Calculations on monoclinic V5IrSi2 (C2) with r2SCAN meta-GGA yield a theoretical band gap of 0.00 eV. With r2SCAN+rVV10, we obtain for RbAgAl2Se4 (P2) a theoretical direct gap Eg^dir of 2.91 eV. Calculations on tetragonal Mg4Pt2As (P4/mmm) (NM calculation) with r2SCAN meta-GGA yield a mean atomic volume of 18.1 Å^3/atom. Calculations on cubic CaCu3Al4O12 (Im-3) with r2SCAN meta-GGA yield a formation enthalpy of -2.20 eV per atom.